{"compound": "gaseous C10H24Cl2GeN6 (SMILES CN(C)C(=[N][Ge]([Cl])([Cl])[N]=C(N(C)C)N(C)C)N(C)C)", "system": "derived from the crystal (space group P21/c, 4 formula units per primitive cell)", "method": "rev-vdW-DF2", "lowest ω_harm [cm⁻¹]": 28}
{"compound": "gaseous Sc(hfac)3", "system": "from the crystal structure (P-3, Z = 6, primitive cell), Mo-analogue packing assumed (hypothetical)", "method": "rev-vdW-DF2", "lowest ω_harm [cm⁻¹]": 6}